Computed values

AlInGaSb3 (Pmn21) (2 + 2 superlattice) was studied in DFT (PBE), where its mean nearest-neighbour (NN) distance of aluminum for a coordination number of 4 equals 2.712 Å.
aluminum indium nitride (AlInN<sub>2</sub>) (Cm, monoclinic) was studied in DFT (PBE), where its mean nearest-neighbour (NN) distance of aluminum for a coordination number of 4 equals 1.946 Å.
Within DFT (PBEsol), GaAlO3 (Cm) is found to have a mean nearest-neighbour (NN) distance of aluminum for a coordination number of 4 of 1.847 Å.